- Sn₅S₆ [C2/m]: r2SCAN+rVV10 density 4.87 g/cm³, energy above competing phases 91 meV/atom, cohesive energy 3.66 eV/atom, states at Fermi level 0.31 per eV per atom
- ThTa₂O₇(40-1) surface [C2/m]: r2SCAN+rVV10 surface energy 1.18 J/m2
- Y4GaTe3 [P2/c]: r2SCAN+rVV10 redness a* less yellowness b* -7.1
- NaSr3SbO6 [R-3c]: HSE06 theoretical least direct gap 5.11 eV
- pyrochlore Cd₂Sb₂O₇: r2SCAN volume 12.4 Å³/atom
- Y₄As₃(0001) surface [R-3m]: r2SCAN work function 3.93 eV
- CdZn₃Se₄ [P-43m]: Meep, on r2SCAN+rVV10 with the gap of HSE06 efficiency of a flat lens's zone at 532 nm 41 %
- SrAs₂O₆ [P6₃/mcm]: r2SCAN volume 12.5 Å³/atom